DFT results

r²SCAN gives the palladium cadmium phosphide Pd5CdP (space group #123) (constrained to the Pd5GaP lattice) a phonon contribution to the basal-plane electrical resistivity at 300 K of 9.934 μΩ cm, a c-axis electron-phonon resistivity at 300 K of 8.373 μΩ cm, an electron-phonon interaction constant lambda of 0.189 and an average distance an electron travels between collisions at 300 K of 17.16 nm.